Computed values

DFT (PBE) run on AgCuO in Cmcm finished: V/N = 14 Å^3/atom
PET-MAD-S 1.6 (machine-learned potential) run on Ga2AlP3 in P3m1 finished: V/N = 20 Å^3/atom